GaCl3 adsorbed on the fluorinated m-HfO2(-111) surface with a surface F density of 18.3 nm⁻², molecular adsorbate, areal density 0.76 nm⁻²
functional: r2SCAN+rVV10
remark: the surface is metastable, as it has a lower form; a bond of the surface opens
shortest bond from adsorbate Cl to surface Hf: 2.80 Å
shortest bond from adsorbate Ga to surface F: 1.97 Å
largest change in Ga-Cl bond length on adsorption: 0.140 Å